{"formula": "clean W(110) surface", "case": "reaction [C6H5N]H* + Ta(NMe2)5 → [C6H5N]Ta(NMe2)4* + HNMe2 (Ta(NMe2)5 = pentakis(dimethylamido)tantalum) at a full inhibitor layer of aniline (bound by aniline → C6H6N* + ½ H2; 2.7 per nm²), 1.48 nm² supercell", "xc": "rev-vdW-DF2//r2SCAN+rVV10", "remark": "not checked against measurements", "transition-state energy relative to the separated reactants [eV]": 1.06, "ΔE‡ (from the adsorbed state) [eV]": 1.95, "ΔE_rxn (separated reactants → adsorbed products) [eV]": 0.51, "reaction energy between isolated reactants and isolated products [eV]": 0.74}
{"formula": "amorphous HfO2 with 6.7 OH per nm²", "case": "reaction Hf(NEtMe)4 → HfC12H32N4(H)* (in which the surface's O-H bond parts, with what it took from the surface in brackets; Hf(NEtMe)4 = tetrakis(ethylmethylamido)hafnium), 1.19 nm² cell", "xc": "HSE06-D3(BJ)//r2SCAN+rVV10", "remark": "r2SCAN+rVV10 missed its lab check on barriers; one patch of a glass that a learned potential made", "transition-state energy relative to the separated reactants [eV]": -1.75}